First-principles data

DFT-r2SCAN gives Ga16Co3Tb4 in P4/mmm, no. 123 a V/N of 17.1 Å³ per atom.

r2SCAN+rVV10 predicts that BaSc2Te4 in Pnma has a Ba 5p orbital occupancy per atom of 6.0, an occupied Ba 5p band centre relative to the VBM of -13.45 eV, a Sc 3d orbital occupancy per atom of 1.6, a Te 5s orbital occupancy per atom of 1.8, an occupied Te 5s band centre relative to the VBM of -10.67 eV and a Te 5p orbital occupancy per atom of 4.9.

DFT-r2SCAN predicts that GdBa4SbO8 in Cmmm, no. 65 has a Sb quadrupolar coupling magnitude of 18.4 MHz and a highest zero-field quadrupole resonance frequency of the Sb nuclei of 5.14 MHz.

DFT-r2SCAN gives GdHg in Pm-3m a Gd 5d orbital occupancy per atom of 2.5, a gadolinium 5d band centre (filled states only, Fermi level at zero) of -1.73 eV, a Gd 4f orbital occupancy per atom of 7.0, a gadolinium 4f band centre (filled states only, Fermi level at zero) of -5.70 eV, a Hg 5d orbital occupancy per atom of 9.8 and a mercury 5d band centre (filled states only, Fermi level at zero) of -7.62 eV.

r2SCAN+rVV10 shifted to the HSE06 gap gives C17H19ClN2O in P-1, no. 2 a calculated energy difference ΔE (absorption onset minus band gap) of 0.02 eV, a photon energy hν at the 10 per micron onset of direct absorption of 2.64 eV, an optical absorption coefficient for vertical transitions at a wavelength of 589 nm of 0.00 per μm and a photovoltaic efficiency limit of a 0.5 μm film from direct optical transitions of 10.9 %.

r2SCAN+rVV10 gives KNaYCl5 in C2/c a V/N of 29.7 Å³ per atom.

DFT-r2SCAN predicts that Ga4ZnSr2Ge3 in P-4m2, no. 115 has an ε1 at 633 nm of -0.03 and an ε2 at 633 nm of 27.

DFT-r2SCAN predicts that Ag6CdF12 in R-3 has a ρλ figure of merit along the worst transport axis of 158 ×10⁻¹⁶ Ω m² and a current spin polarisation P of -100 %.